First-principles data

- SiH2CH3 adsorbed on Si-terminated ZrSi2(021) (axes c < a < b): optB88-vdW//rev-vdW-DF2 (remark: the same calculation in rev-vdW-DF2 missed its lab check) formation energy w.r.t. CH<sub>4</sub>(g) + SiH<sub>4</sub>(g) + H<sub>2</sub>(g) -0.97 eV
- F_O defect in a-In-Ga-Zn-O with a cation ratio of In:Ga:Zn = 2:3:1, O site, originally CN = 3 with r(O–Ga) = 1.84, 1.87 Å and r(O–In) = 2.07 Å, E<sub>C</sub> − E<sub>F</sub> = 0, w.r.t. ½F<sub>2</sub> and ½O<sub>2</sub>: DD-PBE0 (remark: a learned potential made the glass; not checked against measurements; one site in one model) E<sub>form</sub>, charge state +1 0.07 eV
- AlHF adsorbed on Al/Co-terminated CoAl(110): rev-vdW-DF2 (remark: this method missed its lab check) E<sub>f</sub> relative to Al(s) and HF(g) -3.35 eV
- SiClOC(CH<sub>3</sub>)(CHC(CH<sub>3</sub>)(O)) on CoSi<sub>2</sub>(110), mixed Co/Si termination: optB88-vdW//rev-vdW-DF2 (remark: the same calculation in rev-vdW-DF2 missed its lab check) formation energy w.r.t. CH<sub>4</sub>(g), H<sub>2</sub>O(g), SiH<sub>4</sub>(g), HCl(g) and H<sub>2</sub>(g) 1.85 eV
- CH2 adsorbed on Ru(0001) precovered with 1.9 (EtCp) per nm², 1.59 nm² cell: r2SCAN+rVV10//rev-vdW-DF2 (remark: the same calculation in rev-vdW-DF2 missed its lab check on clean surfaces) ΔE<sub>form</sub> (ref. CH<sub>4</sub>(g) and H<sub>2</sub>(g)) 0.50 eV
- self-trapped holes (a peroxide at charge +2) in amorphous InGaZnO4, on atoms within a few Å of an O site at the top of the valence band, originally bonded to Zn at 1.97 Å, Ga at 1.99 Å, In at 2.13 Å, Zn at 2.16 Å, Fermi level at the conduction band minimum, against the perfect film: r2SCAN meta-GGA (remark: a learned potential made the glass; not checked against measurements, and a related check on crystals missed; one site in one model) E<sub>form</sub>, charge state +2 2.73 eV
- an O vacancy near the interface of SiO2 on Si0.75Ge0.25(001) strained to Si, 3.0 Å into the amorphous SiO2 from interface 2, at a site bonded to 2 Si, Fermi level at the VBM of Si0.75Ge0.25, against O2 molecules: HSE06 hybrid DFT (remark: one site in one model; not checked against measurements) E<sub>form</sub>(q = 0) 6.11 eV
- MoH adsorbed on Mo(110): optB88-vdW//rev-vdW-DF2 (remark: the same calculation in rev-vdW-DF2 missed its lab check) E<sub>f</sub> relative to Mo(s) and H<sub>2</sub>(g) 0.53 eV
- atomic H adsorbed on Co/Si-terminated CoSi(100) precovered with 7.7 O per nm², 1.17 nm² cell: r2SCAN+rVV10//rev-vdW-DF2 (remark: the same calculation in rev-vdW-DF2 missed its lab check on clean surfaces; the surface itself rearranges; the layer rearranges into a lower form than its reference; an adsorbed state may be short-lived; the layer has a lower arrangement that the search missed; the slab's lower magnetic state isn't used) formation energy relative to H<sub>2</sub>(g) -0.72 eV, E<sub>ads</sub> − E<sub>ads</sub>(clean surface), positive if weaker -0.44 eV
- carbon adatom on carbon-precovered rhodium (111) (4.0 × 10¹⁴ preadsorbed atoms/cm²), cell cross-section 1.01 nm^2: RPBE//rev-vdW-DF2 (remark: the same calculation in rev-vdW-DF2 missed its lab check on clean surfaces) ΔE<sub>form</sub> (ref. CH<sub>4</sub>(g) and H<sub>2</sub>(g)) 2.36 eV, E<sub>ads</sub> − E<sub>ads</sub>(clean surface), positive if weaker 0.60 eV
- atomic O adsorbed on Si-terminated tetragonal MoSi2(112) precovered with 7.3 O per nm², 1.24 nm² cell: r2SCAN+rVV10//rev-vdW-DF2 (remark: the same calculation in rev-vdW-DF2 missed its lab check on clean surfaces; the surface itself rearranges; the layer rearranges into a lower form than its reference; the layer has a lower arrangement that the search missed; may include a further rebuilding of the surface) ΔE<sub>form</sub> (ref. H<sub>2</sub>O(g) and H<sub>2</sub>(g)) -2.46 eV, E<sub>ads</sub> − E<sub>ads</sub>(clean surface), positive if weaker -1.56 eV
- interstitial F in amorphous Ga-Zn oxide (Ga:Zn = 5:1), at a site where it rests at charge -1 as a fluoride ion, with F bonded to Ga at 1.94 Å, Ga at 2.02 Å, Fermi level at the conduction band minimum, against ½F2: DD-PBE0 (remark: a learned potential made the glass; not checked against measurements; one site in one model) E<sub>form</sub>, charge state -1 -4.27 eV
- CH<sub>3</sub>CH<sub>2</sub>O* on Co(0001): r2SCAN+rVV10//rev-vdW-DF2 (remark: the same calculation in rev-vdW-DF2 missed its lab check) formation energy w.r.t. CH<sub>4</sub>(g) + H<sub>2</sub>O(g) + H<sub>2</sub>(g) 0.61 eV
- Ti<sub>2</sub>AlN (P6<sub>3</sub>/mmc, No. 194), neutral aluminum vacancy: RPBE on r2SCAN geometries (remark: not checked against measurements) defect formation energy with the Al chemical potential set to bulk Al 2.94 eV
- a Si vacancy near the interface of SiO2 on 4H-SiC(11-20), 0.7 Å into the 4H-SiC from interface 2, at a site bonded to 3 C + 1 O, Fermi level at the VBM of 4H-SiC, against Si: HSE06 hybrid DFT (remark: one site in one model; the defect moves or rebonds away from this site; includes a wider rearrangement of the stack; not checked against measurements) E<sub>form</sub>(q = +1) 1.61 eV
- SiClN(CH<sub>3</sub>)<sub>2</sub>* on the Ni-terminated δ-Ni<sub>2</sub>Si(100) surface (axes b < a < c): RPBE//rev-vdW-DF2 (remark: the same calculation in rev-vdW-DF2 missed its lab check) formation energy w.r.t. CH<sub>4</sub>(g), NH<sub>3</sub>(g), SiH<sub>4</sub>(g), HCl(g) and H<sub>2</sub>(g) 0.56 eV
- PH on Al/Ir-terminated IrAl(110): RPBE//rev-vdW-DF2 (remark: the same calculation in rev-vdW-DF2 missed its lab check) ΔE<sub>form</sub> (ref. PH<sub>3</sub>(g) and H<sub>2</sub>(g)) -1.05 eV
- CHCHNH2 adsorbed on Al/Ni-terminated NiAl(110): r2SCAN+rVV10//rev-vdW-DF2 (remark: the same calculation in rev-vdW-DF2 missed its lab check) formation energy w.r.t. CH<sub>4</sub>(g) + NH<sub>3</sub>(g) + H<sub>2</sub>(g) 2.41 eV
- Ru(OH) adsorbed on CsCl-type RuSi(110) with Ru/Si termination: RPBE//rev-vdW-DF2 (remark: the same calculation in rev-vdW-DF2 missed its lab check) formation energy referenced to solid Ru and gas-phase H<sub>2</sub>O and H<sub>2</sub> 1.11 eV
- one added water molecule (whole or as two hydroxyls) in amorphous In-Ga oxide (In:Ga = 1:5), at a site beside a void where it rests at charge 0 as two hydroxyls, with O bonded to Ga at 1.88 Å, Ga at 1.90 Å, and O bonded to Ga at 1.96 Å, Ga at 2.10 Å, Fermi level at the conduction band minimum, against water vapour: HISS (remark: a learned potential made the glass; not checked against measurements, and a related check on crystals missed; without dispersion; one site in one model) E<sub>form</sub>, charge state 0 -0.99 eV
- Cl_i defect in amorphous In-Ga-Zn oxide, cation ratio In:Ga:Zn = 2:1:1, at a site where it relaxes in charge state -1 to a chloride ion with one Cl–Ga bond of 2.56 Å and two Cl–In bonds of 2.62 and 2.66 Å, Fermi level at the CBM, relative to ½Cl<sub>2</sub>: HISS (remark: a learned potential made the glass; not checked against measurements; one site in one model; includes a lasting rearrangement of the glass) E<sub>form</sub>, charge state -1 -0.24 eV
- Ti(CH3CH(CH3)O)3(CH3C(CH3)O) adsorbed on Al-terminated Al3Ti(110): r2SCAN+rVV10//rev-vdW-DF2 (remark: the same calculation in rev-vdW-DF2 missed its lab check) formation energy (reference phases: Ti(s), CH<sub>4</sub>(g), H<sub>2</sub>O(g), H<sub>2</sub>(g)) 2.37 eV
- N on O's site in amorphous Ga-Zn oxide (Ga:Zn = 2:1), at an O site originally bonded to Ga at 1.84 Å, Ga at 1.86 Å, Ga at 1.87 Å, Fermi level at the conduction band minimum, against ½N2 and ½O2: HSE06 hybrid DFT (remark: a learned potential made the glass; not checked against measurements, and a related check on crystals missed; one site in one model) E<sub>form</sub>, charge state +1 6.12 eV, E<sub>form</sub>, charge state -1 2.93 eV
- Me-amd adsorbed on Ni/Si-terminated NiSi(111), Me-amd: N,N'-dimethylacetamidinate: r2SCAN+rVV10//rev-vdW-DF2 (remark: the same calculation in rev-vdW-DF2 missed its lab check) formation energy w.r.t. CH<sub>4</sub>(g) + NH<sub>3</sub>(g) + H<sub>2</sub>(g) 2.70 eV
- F_O defect in a-Ga-Zn-O (Ga/Zn = 1/5), n-type limit (E<sub>F</sub> at the CBM), ½F<sub>2</sub> and ½O<sub>2</sub> reservoirs, O site with pre-defect bonds to Zn of 1.93, 1.95, 1.95 and 2.02 Å: HSE06 hybrid DFT (remark: a learned potential made the glass; not checked against measurements; one site in one model) E<sub>form</sub>, charge state +1 -0.03 eV
- Cl_O defect in a-Ga-Zn-O (Ga/Zn = 1/1), on a fourfold O site with Ga (1.92, 1.96 Å) and Zn (2.00, 2.21 Å) neighbors in the pristine host, Fermi energy at the conduction band edge, with respect to ½Cl<sub>2</sub> and ½O<sub>2</sub>: DD-PBE0 (remark: a learned potential made the glass; not checked against measurements; one site in one model; the ion has left its site, so it's more like an interstitial near a neutral vacancy; includes a lasting rearrangement of the glass) E<sub>form</sub>, charge state -1 1.83 eV
- CH<sub>2</sub>CHC* on Ir(211): r2SCAN+rVV10//rev-vdW-DF2 (remark: the same calculation in rev-vdW-DF2 missed its lab check) ΔE<sub>form</sub> (ref. CH<sub>4</sub>(g) and H<sub>2</sub>(g)) 2.10 eV
- CH<sub>3</sub>NC(CH<sub>3</sub>)(O)O* on Cu(111): RPBE//rev-vdW-DF2 (remark: the same calculation in rev-vdW-DF2 missed its lab check; some starts fell apart, so it may be short-lived) E<sub>f</sub> (vs. CH<sub>4</sub>(g), NH<sub>3</sub>(g), H<sub>2</sub>O(g), H<sub>2</sub>(g)) 6.77 eV
- SiH adsorbed on Si-terminated TiSi(210) (axes b < c < a): RPBE//rev-vdW-DF2 (remark: the same calculation in rev-vdW-DF2 missed its lab check) ΔE<sub>form</sub> (ref. SiH<sub>4</sub>(g) and H<sub>2</sub>(g)) 0.24 eV
- O vacancy near the amorphous SiO<sub>2</sub>/amorphous InGaZnO<sub>4</sub> interface (model 2), distance to interface 2 = 0.5 Å, in a-SiO<sub>2</sub>, neighbors 1 × Si, 2 × Zn, E<sub>F</sub> − E<sub>VBM</sub>(a-InGaZnO<sub>4</sub>) = 0, μ from the O<sub>2</sub> molecule: HISS (remark: one site in one model; includes a wider rearrangement of the stack; not converged with the cell's size; not checked against measurements) E<sub>form</sub>(q = +2) -1.28 eV
- F_O defect in a-In-Ga-Zn-O with a cation ratio of In:Ga:Zn = 3:1:1, for E<sub>F</sub> at the conduction band minimum and ½F<sub>2</sub> and ½O<sub>2</sub> reservoirs, at the oxygen site formerly bound to indium at 2.06, 2.06 and 2.17 Å: HSE06 hybrid DFT (remark: a learned potential made the glass; not checked against measurements; one site in one model) E<sub>form</sub>, charge state +1 -1.37 eV, E<sub>form</sub>, charge state -1 -0.56 eV
- N_O defect in a-In-Ga-Zn-O with a cation ratio of In:Ga:Zn = 4:1:1, for E<sub>F</sub> at the conduction band minimum and ½N<sub>2</sub> and ½O<sub>2</sub> reservoirs, at the oxygen site formerly bound to indium at 2.08, 2.12 and 2.13 Å: r2SCAN meta-GGA (remark: a learned potential made the glass; not checked against measurements, and a related check on crystals missed; one site in one model) E<sub>form</sub>, charge state +1 4.90 eV